When ordered BeZn0.5Hg2.5S4 (space group C2) is calculated with MACE-MPA-0 (machine-learned potential) (remark: without LO-TO splitting), the ω_max(Γ) is 479 1/cm.

We ran r2SCAN+rVV10 on the gold manganese sulfide Au4MnS4 (space group I-42m) and found that its formation energy from the elements is -0.03 eV per atom.

When the copper zinc titanium sulfide Cu2ZnTiS4 (space group I-4) is calculated with HSE12s, the bulk modulus is 73 GPa.

We ran AM05 on the rubidium potassium zinc selenide RbKZnSe (space group F-43m) and found that its electron effective mass m* is 0.43 mₑ.

When CsKAl2Pb2 (space group P4mm) is calculated with HSE06, the theoretical band gap Eg is 0.00 eV.

When Ge3ZnS4 (space group R-3m) (on the lattice of Sn3ZnS4) is calculated with HSE06, the theoretical band gap Eg is 0.98 eV.

When Pb2Y2ZnW2O12 (space group R-3) (+1% biaxial strain in the (0001) plane) is calculated with SCAN, the theoretical minimum vertical band gap is 2.850 eV.

When Al5Ga3P4As4 (space group P1) is calculated with PBEsol, the maximum first-shell As–neighbour separation r_max is 2.685 Å.

We ran PBEsol on Y3SbO6 (space group R-3) and found that its second-order elastic constant C33 is 196.6 GPa, its second-order elastic constant C44 is 52.33 GPa, its Poisson's ratio νH in the Hill approximation is 0.331, its polycrystalline longitudinal elastic wave velocity vl is 6.322 km/s, its isotropic aggregate VS is 3.181 km/s and its elastic Debye temperature θD is 431.3 K.

When ordered Ni2CuIn0.5Ga0.5 (space group I4/mmm) is calculated with PET-OMat-S (machine-learned potential), the volume is 12.5 A^3/atom.

When the zirconium nickel oxide Zr3NiO (space group Cmcm) (-3% biaxial strain in the (001) plane) is calculated with r2SCAN-L, the density of states N(E) averaged over approximately EF ± 0.2 eV is 0.642 states/eV per atom.

When the uranium palladium carbide U2PdC2 (space group I4/mmm) is calculated with LDA, the density of states N(E) averaged over approximately EF ± 0.2 eV is 1.981 states/eV per atom, the spin polarization P close to the Fermi level is 62.06 % and the maximum local spin moment is 0.825 Bohr magnetons.

When the Pd-Ag compound Pd4Ag5 (space group Immm) is calculated with r2SCAN+D3(BJ)-ATM, the theoretical band gap Eg is 0.00 eV.

When Ba2Co3Sb2O2 (space group I4/mmm) is calculated with PBEsol+DMFT, the largest lasting magnetic moment of any d shell in the paramagnetic regime is 1.971 Bohr magnetons and the highest instantaneous on-site magnetic moment of the d electrons is 2.179 Bohr magnetons.

When ordered AuIn0.5Al0.5S0.5Se1.5 (space group P1) is calculated with HSE06, the crystallographic density Dx is 6.364 g cm⁻³, the average distance from each atom to its closest neighbor is 2.383 Å, the cell length a is 6.407 Å, the b is 6.440 Å, the lattice parameter c is 6.775 Å and the average Au-site bond length (4 nearest neighbors) is 2.797 Å.

We ran BLYP+SOC on the Co-Ru-Cu compound CoRu2Cu (space group P4/mmm) (remark: doubtful) and found that its net magnetic moment μ is 0.16 μB/atom.